Os (space group P63/mmc) | PBE+rVV10L | N(E) within ~0.2 eV of EF 0.611 states/eV per atom | average Fermi velocity 7.757 10⁵ m/s | Drude plasma energy ħω_p averaged over directions 8.383 eV | intraband plasma energy for polarisation parallel to the basal plane 7.895 eV | unscreened plasma frequency along c 9.282 eV | ⟨ρλ⟩ (orientational average) 5.592 10⁻¹⁶ Ω m²
NaCuClI (space group No. 123) | PBEsol | mass per unit volume 4.476 g/cm³ | nearest-neighbor distance averaged over all atoms 2.727 angstrom | a 3.856 angstrom | c 6.210 angstrom | average Cu-site bond length (6 nearest neighbors) 2.853 angstrom